First-principles data

compound & space group & case & method & result \\
\hline
CaCu2O4 & I41/a & wavelength: 670, thickness: 2500, diameter: 30, bias: 5, gap: HSE06, bands: semilocal & a photodiode's simulation (drift-diffusion, with HSE06's gap and AMSET on r²SCAN's bands) & quantum efficiency at 670 nm 0.00 %; bandwidth-efficiency product 0.00 GHz \\
Rb2Cd3O4 & Cm & - & DFT-r2SCAN & density 5.52 g/cm³; energy above competing phases 43 meV/atom; cohesive energy 3.00 eV/atom \\